DFT results

With DFT (r2SCAN), we obtain for aluminum substituting for iron (8-fold site) in hexagonal Fe$_5$Ge$_3$ (space group P6$_3$/mcm) (on 1 of 20 sublattice sites) a substitution energy of 0.7 eV.
Calculations on triclinic SrCaMg$_4$Al$_4$N$_8$ (space group P1) with MS2 yield a 50th-percentile optical transition energy of 7.195 eV.
With r2SCAN+rVV10, we obtain for lithium substituting for silicon in hexagonal chromium disilicide (on 1 of 18 sublattice sites) a total magnetization of the cell of 2.998 μ_B and a largest local spin magnetic moment μ$_{spin}$ of 0.704 μ_B.
Calculations on trigonal Ba$_3$AsPS$_8$ (space group P3m1) with PBE0-1/3 yield an onset of the high-absorption region (α ≥ 10/μm) of 5.309 eV, a reflectance at 589 nm of 13.19 %, an index of refraction at 589 nm of 2.140, an extinction coefficient k at 589 nm of 0.000, an index of refraction at 193 nm of 2.903 and an extinction coefficient k at 193 nm of 0.838.